Simulation summary

We ran r2SCAN+rVV10 on the reaction Si-N + H2 → Si-H + H-N of one molecule with one Si-N bond in hydrogenated amorphous silicon carbonitride (a-SiCN:H, 21 at.% H, Si46N32C26H28 cell) (at one 1.84 Å bond picked for a low product, with the attacked Si bonded to 1 N and 3 C, and the leaving N to 3 Si at angles of 84° and 132° to the bond, in the product) (remark: the glass is a bond-switching model) and found that its Bader charge of the attacked Si is 2.72 e, its Bader charge of the leaving N is -1.95 e, its Bader charge of the molecule's attacking H is -0.66 e and its Bader charge of the transferred H is 0.43 e.

When the reaction Si-O + H2S → Si-SH + H-O of one molecule with one Si-O bond in amorphous-phase HfSiO4 (at one 1.61 Å bond picked for a low transition state and for a low product, with the attacked Si bonded to 4 O, and the leaving O to 1 Si and 1 Hf at an angle of 137° to the bond, at the transition state) is calculated with r2SCAN+rVV10 (remark: a learned potential made the glass; other bonds change too; the highest of 2 saddles; the attacked bond doesn't fully break; a higher saddle may lie on the way), the Bader charge of the attacked Si is 3.23 e, the Bader charge of the leaving O is -1.45 e, the Bader charge of the molecule's S is -0.49 e and the Bader charge of the transferred H is 0.48 e.

We ran r2SCAN+rVV10 on the reaction Si-H + H2 → Si-H + H2 of one molecule with one Si-H bond in Si-rich a-SiN:H with 13 at.% H (Si52N56H16 model) (at one 1.48 Å bond picked for a low product, with the attacked Si bonded to 2 H and 2 N, and the leaving H to 1 Si, before the molecule comes) (remark: the glass is a bond-switching model) and found that its Bader charge of the attacked Si is 2.90 e and its Bader charge of the leaving H is -0.68 e.

When the reaction Si-O + H2S → Si-SH + H-O of one molecule with one Si-O bond in porous organosilicate glass (SiCOH) with two methyl groups to three Si (modelled as Si27C18O45H54) (at one 1.63 Å bond picked for a low product, with the attacked Si bonded to 3 O and 1 C, and the leaving O to 2 Si at an angle of 151° to the bond, before the molecule comes) is calculated with r2SCAN+rVV10 (remark: the glass is a bond-switching model), the Bader charge of the attacked Si is 3.16 e and the Bader charge of the leaving O is -1.65 e.

We ran r2SCAN+rVV10 on the reaction Si-C + H2S → Si-SH + H-C of one molecule with one Si-C bond in organosilicate glass (SiCOH) with CH2 as a quarter of its bridges (modelled as Si32C16O48H32) (at one 1.86 Å bond picked as typical, with the attacked Si bonded to 2 O and 2 C, and the leaving C to 2 H and 2 Si at angles of 107°, 110° and 115° to the bond, at the transition state) (remark: the glass is a bond-switching model) and found that its Bader charge of the attacked Si is 2.98 e, its Bader charge of the leaving C is -0.98 e, its Bader charge of the molecule's S is -0.48 e and its Bader charge of the transferred H is -0.02 e.

When the reaction Si-O + NH3 → Si-NH2 + H-O of one molecule with one Si-O bond in amorphous-phase CaMgSi2O6 (pristine network, typical Si–O bond of 1.68 Å (attacked Si: 4 O, leaving O: 2 Si, 1 Ca at 89° and 124° to the bond)) is calculated with r2SCAN+rVV10 (remark: a learned potential made the glass), the Bader charge of the attacked Si is 3.21 e and the Bader charge of the leaving O is -1.66 e.

We ran r2SCAN+rVV10 on the reaction Si-OH + HBr → Si-Br + H2O of one molecule with one Si-OH bond in amorphous SiO2 with one OH group to six Si (modelled as Si36O75H6) (at one 1.62 Å bond picked for a low product, with the attacked Si bonded to 4 O, and the leaving O to 1 H and 1 Si at an angle of 118° to the bond, before the molecule comes) (remark: the glass is a bond-switching model) and found that its Bader charge of the attacked Si is 3.25 e and its Bader charge of the leaving O is -1.46 e.